Calculated properties

Within HSE06, with r²SCAN's spin-orbit correction, PdPS [Pbcn] is found to have a calculated band gap in the cell of 1.80 eV. Experimentally, it has a band gap of 1.4 eV (single crystal, 300 to 450 K, thermal gap, twice the activation energy, resistivity vs temperature).

Sr₄PbTe₄Se [R3m] (light: 520, lifetime: 1, gap: HSE06, bands: semilocal) was studied in HSE06, with r²SCAN's spin-orbit correction, where its calculated band gap in the cell equals 1.72 eV.

Within HSE06, with r²SCAN's spin-orbit correction, AsTeCl [R3m] (light: 520, lifetime: 1, gap: HSE06, bands: semilocal) is found to have a calculated band gap in the cell of 1.56 eV.

Within HSE06, with r²SCAN's spin-orbit correction, MgInAlSiAs₄ [I4̄] (light: lamp, lifetime: 1, gap: HSE06, bands: semilocal) is found to have a calculated band gap in the cell of 1.88 eV.

Within HSE06, with r²SCAN's spin-orbit correction, CdAlSbSe [Pmn21] (light: sun, lifetime: 1, gap: HSE06, bands: semilocal) is found to have a calculated band gap in the cell of 1.40 eV.

Within HSE06, with r²SCAN's spin-orbit correction, ZnGa2SnN4 [Pmn21] (light: 520, lifetime: 1, gap: HSE06, bands: semilocal) is found to have a calculated band gap in the cell of 2.08 eV.

Within HSE06, with r²SCAN's spin-orbit correction, Cd₂BeTe₃ [Cmc2₁] (light: lamp, lifetime: 1, gap: HSE06, bands: semilocal) is found to have a calculated band gap in the cell of 2.00 eV.

ordered Mg₀.₅Zn₀.₅Te [P4̄m2] (light: 520, lifetime: 1, gap: G0W0, bands: semilocal) was studied in G0W0 from r²SCAN, with r²SCAN's spin-orbit correction, where its calculated band gap in the cell equals 2.76 eV.

Within HSE06, with r²SCAN's spin-orbit correction, TeSe₂ [Ama2] (light: 520, lifetime: 1, gap: HSE06, bands: semilocal) is found to have a calculated band gap in the cell of 1.71 eV.

Within HSE06, with r²SCAN's spin-orbit correction, KSbO₂ [C2/c] (light: 405, lifetime: 1, gap: HSE06, bands: semilocal) is found to have a calculated band gap in the cell of 2.82 eV.

Within HSE06, with r²SCAN's spin-orbit correction and a shift set by hand, BaTaO₂N (BTON) [Pmc2₁] (light: lamp, lifetime: 1, gap: HSE06, bands: semilocal, shift: -0.6) (remark: with an input set by hand) is found to have a calculated band gap in the cell of 1.65 eV. As measured, BaTaO2N (Pm-3m) has an optical gap of 1.9 eV (powder, optical absorption edge).

Cu₂MgSnS₄ (copper magnesium tin sulfide) [Pmn2₁] was studied in HSE06, with r²SCAN's spin-orbit correction, where its calculated band gap in the cell equals 1.56 eV. Experimentally, Cu2MgSnS4 (I-42m) has a band gap of 1.6 eV.

ordered Hg₀.₅Zn₀.₅S [Pna2₁] (light: 638, lifetime: 1, gap: HSE06, bands: semilocal, electron mobility: 549, hole mobility: 25) was studied in HSE06, with r²SCAN's spin-orbit correction (remark: with an input set by hand), where its calculated band gap in the cell equals 1.75 eV.

Within HSE06, with r²SCAN's spin-orbit correction, Te₂S₄ [C2/m] (light: 520, lifetime: 1, gap: HSE06, bands: semilocal) is found to have a calculated band gap in the cell of 2.08 eV.

ZnAlAsTe [R3m] (light: sun, lifetime: 1, gap: HSE06, bands: semilocal) was studied in HSE06, with r²SCAN's spin-orbit correction, where its calculated band gap in the cell equals 1.63 eV.

Within HSE06, with r²SCAN's spin-orbit correction and a shift set by hand, ordered ZnSe₀.₅S₀.₅ [Pca2₁] (light: 405, lifetime: 1, gap: HSE06, bands: semilocal, shift: -0.2) (remark: with an input set by hand) is found to have a calculated band gap in the cell of 2.67 eV.

In₃Te₄Br [Cc] was studied in HSE06, with r²SCAN's spin-orbit correction, where its calculated band gap in the cell equals 1.50 eV.

Within HSE06, with r²SCAN's spin-orbit correction, Zn8Se7S [F-43m] (light: 520, lifetime: 1, gap: HSE06, bands: semilocal) is found to have a calculated band gap in the cell of 2.28 eV.

ordered Cd₀.₂Zn₀.₈Te [I4̄m2] (light: lamp, lifetime: 1, gap: HSE06, bands: semilocal) was studied in HSE06, with r²SCAN's spin-orbit correction, where its calculated band gap in the cell equals 1.74 eV.

β-NaFeO2-type cadmium germanium nitride (light: 520, lifetime: 1, gap: HSE06, bands: semilocal) was studied in HSE06, with r²SCAN's spin-orbit correction, where its calculated band gap in the cell equals 2.30 eV.

KNa₂AcBi₂Se₆ [C2/m] (light: 520, lifetime: 1, gap: HSE06, bands: semilocal) was studied in HSE06, with r²SCAN's spin-orbit correction, where its calculated band gap in the cell equals 2.00 eV.

LiBaSr₂Sc₂GaAs₂O₅ [I4̄m2] (light: sun, lifetime: 1, gap: HSE06, bands: semilocal) was studied in HSE06, with r²SCAN's spin-orbit correction, where its calculated band gap in the cell equals 1.69 eV.

Within HSE06, with r²SCAN's spin-orbit correction, BiAsTeSe₂ [R3m] is found to have a calculated band gap in the cell of 0.29 eV.

NaInTe₂ [I4̄2d] (light: 520, lifetime: 1, gap: HSE06, bands: semilocal) was studied in HSE06, with r²SCAN's spin-orbit correction, where its calculated band gap in the cell equals 1.95 eV.